Computed values

Calculations on SrSi4O9 (C2, No. 5) with r2SCAN meta-GGA yield a formation energy of -3.07 eV/atom.
With HSE06 hybrid DFT, we obtain for trirutile NiSb2O6 a volume of 11.1 Å³/atom.